Calculated properties

formula & system & method & remark & activation barrier with respect to the separately adsorbed reactants [eV] \\
\hline
the reaction Ru(CH2CHCHCH2)(CO)3* + O* → Ru(CH2CHCHCH)(CO)3* + OH* on Ru(0001) precovered with 10.1 O per nm² & 1.59 nm² cell & rev-vdW-DF2 & this method missed its lab check on clean surfaces' barriers; a ligand is bound by another atom than usual & 1.72 \\
surface reaction SiCl* + H* → HCl* + Si* on the Rh(211) surface & - & rev-vdW-DF2 & this method missed its lab check; a lower path, on which other bonds change too, may exist; the path's real top is probably higher; probably too high; only an estimate, as no saddle converged; a reactant or product has no intact minimum & 2.85 \\
reaction Hf(N(CH3)2)3(Cp)* + H* → Hf(N(CH3)2)2(Cp)* + HN(CH3)2* on Hf/N-terminated HfN(100) & - & RPBE//rev-vdW-DF2 & a lower path, on which other bonds change too, may exist; only an estimate, as no saddle converged & 1.98 \\
the reaction SiCH3* + H* → CH4* + Si* on Mo/Si-terminated tetragonal MoSi2(110) & - & optB88-vdW//rev-vdW-DF2 & the same calculation in rev-vdW-DF2 missed its lab check & 2.30 \\
the reaction BH3* + Br* → BH2* + HBr* on W(110) & - & r2SCAN+rVV10//rev-vdW-DF2 & the same calculation in rev-vdW-DF2 missed its lab check; a lower path, on which other bonds change too, may exist & 2.97 \\
reaction Ir(MeCp)(chd)* + O* → Ir(chd)* + cyclo[C(CH3)(O)CHCHCHCH]* on Ir(111) precovered with 5.0 O per nm² & 1.61 nm² cell, chd: 1,3-cyclohexadiene & RPBE//rev-vdW-DF2 & the path may rise further; only an estimate, as no saddle converged & 2.11 \\
reaction TiCl4* + SiCl3* → TiCl3* + SiCl4* on Si/Ti-terminated C54-TiSi2(131) (axes a < b < c) & - & rev-vdW-DF2 & this method missed its lab check; further bonds break past the saddle; the top lies below the separated reactants or products & 1.51 \\
reaction Ni(tmeda)Cl2* + SiCl3* → Ni(tmeda)Cl* + SiCl4* on Ni/Si-terminated NiSi(010) (axes b < a < c) & tmeda: tetramethylethylenediamine & r2SCAN+rVV10//rev-vdW-DF2 & the same calculation in rev-vdW-DF2 missed its lab check & 1.88 \\
the reaction NH2* + O* → NH* + OH* on Al/Ru-terminated RuAl(110) & - & optB88-vdW//rev-vdW-DF2 & the same calculation in rev-vdW-DF2 missed its lab check & 1.03 \\
surface F-transfer reaction Al(N(CH3)2)2* + ZrF4* → Al(N(CH3)2)2F* + ZrF3* on ZrAl3(110) (D023 structure, Al-terminated) & - & RPBE//rev-vdW-DF2 & - & 0.84 \\